Formula, Case, Method, Remark, Result
bare TiN(100), "ordered monolayer of the carboxylic acid C11H5F17O2 (R-COOH → RCOO* + ½ H2, R = 1H,1H,2H,2H-perfluorodecyl), 2.8 molecules per nm², 1 per cell", rev-vdW-DF2, this kind of calculation missed its lab check; such changes were mostly too negative, coating-induced work function change 0.86 eV
bare Cu(100) substrate, "ordered monolayer of the carboxylic acid C19H38O2 (R-COOH → RCOO* + ½ H2, R = octadecyl), 3.94 molecules per nm², 1 per cell", optB88-vdW on rev-vdW-DF2 geometries, this kind of calculation missed its lab check; such changes were mostly too negative; noisy by about 0.05 eV, coating-induced work function change -0.83 eV
clean α-Al₂O₃(0001) surface, "ordered monolayer of the carboxylic acid C13H23F3O2 (R-COOH → RCOO* + H*, R = 12,12,12-trifluorododecyl, H* on a surface anion), 2.56 molecules per nm², 1 per cell", r²SCAN+rVV10 on rev-vdW-DF2 geometries, this kind of calculation missed its lab check; such changes were mostly too negative, coating-induced vacuum level shift without band bending -1.00 eV
bare Ag(111) substrate, "ordered monolayer of the carboxylic acid C5H10O2 (R-COOH → RCOO* + ½ H2, R = butyl), 3.97 molecules per nm², 2 per cell", optB88-vdW on rev-vdW-DF2 geometries, this kind of calculation missed its lab check; such changes were mostly too negative; noisy by about 0.05 eV, coating-induced work function change -0.24 eV